Calculated properties

According to RPBE ΔSCF on r2SCAN+rVV10 geometries, a surface Ni atom (bonded to 5 Si, and to Cl and Ti of the adsorbate; 0.3 Å above the adsorbate-free surface's top heavy atom) beside reacted TiCl4 (split into Cl3Ti (on Ni and Si) and Cl (on Si)) on bare (010) surface of NiSi (space group Pnma, b < a and b < c) (adsorbed at an areal density of 0.89/nm²) (remark: its lab check passed, but had no case like this; the thin slab distorts; the surface is metastable, as it has a lower form; other products may be lower) has a Ni 2p3/2 core-level shift with respect to the substrate line of -0.92 eV.